First-principles data

When Li6SnSi2F18 in P3 is calculated with HSE06, the calculated band gap is 8.67 eV.
When a (100) thin film of Hf4TiC5 (≈7-Å-thick layer, film plane {310} in the underlying cubic frame, outermost C exchanged for Ge) is calculated with HSE06, the calculated band gap is 0.00 eV.
We ran MS-B86bl on ZrTiCu in P4/nmm and found that its calculated band gap is 0.00 eV.
When the (010) facet of Rb2Na3Br5 in C2/m (6.7 Å thin film) is calculated with BEEF-vdW, the calculated band gap is 2.99 eV.
We ran HSE06 on the (100) facet of Ir4Co5 in I4/mmm (7.7 Å thin film) and found that its calculated band gap is 0.00 eV.
We ran r2SCAN on MnSbTe in P2_1/c and found that its calculated band gap is 0.00 eV.
When Ni4GeSi3 in Pmn2_1 is calculated with HISS, the calculated band gap is 0.00 eV.
We ran vdW-DF on the (100) facet of Au3In4Sn2 in I-4m2 (7.0 Å thin film) and found that its calculated band gap is 0.00 eV.